Computed values

DFT (PBEsol) run on SnGe2Si5 (space group I-42m) finished: directionally averaged hole effective mass (harmonic mean) = 0.148 m0, median energy of optical transitions = 3.387 eV
mBJ run on CaAlSiO₄F (space group C2/c) finished: directionally averaged hole effective mass (harmonic mean) = 3.193 m0
DFT (PBEsol) run on Li₃AgBi₄Zr₂O₈Se₄ (space group C222) (remark: doubtful) finished: directionally averaged hole effective mass (harmonic mean) = 0.601 m0
DFT (PBEsol) run on CaZn₃Ta₄N₄O₈ (space group P-42m) (remark: doubtful: the gap is so narrow that the bands may be inverted) finished: directionally averaged hole effective mass (harmonic mean) = 0.380 m0
GLLB-SC run on CdCl₂ (space group R-3m), two-dimensional (2D) nanosheet, layer number N = 1 finished: directionally averaged hole effective mass (harmonic mean) = 1.230 m0
GLLB-SC run on Ga₅ScN₆ (space group C2/m) finished: directionally averaged hole effective mass (harmonic mean) = 0.682 m0
r2SCAN+D3(BJ) run on ThNAt (space group P4/nmm), two-dimensional (2D) nanosheet, layer number N = 1 finished: directionally averaged hole effective mass (harmonic mean) = 0.429 m0
DFT (PBEsol) run on RbTlI₂ (space group R3m) finished: directionally averaged hole effective mass (harmonic mean) = 1.647 m0, polycrystalline shear modulus in the Voigt-Reuss-Hill approximation = 5.45 GPa, Hill-averaged Young's modulus = 14.47 GPa, elastic tensor component C11 = 17.92 GPa, elastic tensor component C12 = 10.57 GPa
SCAN+rVV10 run on ordered Ba₀.₅Sr₀.₅Ag₂SnS₂Se₂ (space group P2) finished: directionally averaged hole effective mass (harmonic mean) = 0.406 m0
r2SCAN+SOC run on BeZnTe2 (space group I-42d) finished: directionally averaged hole effective mass (harmonic mean) = 0.248 m0
r2SCAN+D3(BJ) run on Sn₃Pt₂S₁₀ (space group C2/m), two-dimensional (2D) nanosheet, 2-layer finished: directionally averaged hole effective mass (harmonic mean) = 1.309 m0
rVV10 run on C₁₄N₂H₆SeS (space group P1) (remark: doubtful) finished: directionally averaged hole effective mass (harmonic mean) = 0.556 m0
DFT (PBEsol) run on AgCdPS₄ (space group C2) (remark: doubtful) finished: directionally averaged hole effective mass (harmonic mean) = 0.742 m0
r2SCAN meta-GGA run on Rb5K3Th2Se8 (space group P1) (remark: doubtful) finished: directionally averaged hole effective mass (harmonic mean) = 1.509 m0
DFT (PBEsol) run on Cu₂ZnSiO₄ (space group C2/m) (remark: doubtful) finished: directionally averaged hole effective mass (harmonic mean) = 2.066 m0
r2SCAN meta-GGA run on Na₅H₄F (space group C2/m) finished: directionally averaged hole effective mass (harmonic mean) = 1.747 m0
r2SCAN meta-GGA run on ordered InSiTe₂.₅S₀.₅, two-dimensional (2D) nanosheet (remark: doubtful) finished: directionally averaged hole effective mass (harmonic mean) = 0.252 m0
rev-vdW-DF2 run on ScSb3Se4Te2 (space group Cm) finished: directionally averaged hole effective mass (harmonic mean) = 0.652 m0
DFT (PBEsol) run on Ba₂In₂O₅ (space group C2/m) (remark: doubtful) finished: directionally averaged hole effective mass (harmonic mean) = 1.033 m0
mBJ run on CsLiCdO₂ (space group C2/m) (remark: doubtful) finished: directionally averaged hole effective mass (harmonic mean) = 2.490 m0
DFT (PBEsol) run on ordered Hg₀.₂Zn₀.₈Te (space group I-4m2) finished: directionally averaged hole effective mass (harmonic mean) = 0.138 m0, polycrystalline shear modulus in the Voigt-Reuss-Hill approximation = 21.49 GPa, Hill-averaged Young's modulus = 56.17 GPa, elastic tensor component C11 = 82.22 GPa, elastic tensor component C12 = 23.88 GPa
HSE06 hybrid DFT run on Zr2Pd2AlSb (space group I-42d) (remark: doubtful) finished: directionally averaged hole effective mass (harmonic mean) = 0.574 m0
r2SCAN meta-GGA run on Ba₂Nb₂O₇ (space group C2/m) finished: directionally averaged hole effective mass (harmonic mean) = 2.761 m0
DFT (PBEsol) run on SrTeO₄ (space group C2/c) (remark: doubtful) finished: directionally averaged hole effective mass (harmonic mean) = 2.712 m0
r2SCAN meta-GGA run on Mg2Hg3Te3SSe (space group C2221) finished: directionally averaged hole effective mass (harmonic mean) = 0.182 m0, ΔH_mix relative to Mg₂Hg₃S₄Se (I-4m2) and Mg₂Hg₃Te₄Se (I-4m2) = 42.23 meV per atom
BLYP run on ordered PbS₀.₂Se₀.₆Te₀.₂ (space group I4mm) finished: directionally averaged hole effective mass (harmonic mean) = 0.328 m0
rSCAN run on CdIn2GeN4 (space group I-42m) finished: directionally averaged hole effective mass (harmonic mean) = 0.170 m0
r2SCAN meta-GGA run on Ca4BiTe2Br (space group I4/mmm) finished: directionally averaged hole effective mass (harmonic mean) = 0.506 m0
TPSS run on ordered TiRhAs₀.₇₅P₀.₂₅ (space group P-43m) finished: directionally averaged hole effective mass (harmonic mean) = 0.594 m0, ΔH_mix relative to TiRhAs (F-43m) and TiRhP (F-43m) = 3.488 meV per atom
DFT-LDA run on Ba₃Sc₄O₉ (space group R-3m) finished: directionally averaged hole effective mass (harmonic mean) = 1.171 m0
TM run on K₃Ag₃As₂ (space group R-3m) finished: directionally averaged hole effective mass (harmonic mean) = 0.463 m0
DFT (PBEsol) run on InGa₃Al₂N₆ (space group P31m) finished: directionally averaged hole effective mass (harmonic mean) = 0.492 m0, polycrystalline shear modulus in the Voigt-Reuss-Hill approximation = 99.67 GPa, Hill-averaged Young's modulus = 253.0 GPa, elastic tensor component C11 = 328.6 GPa, elastic tensor component C12 = 125.5 GPa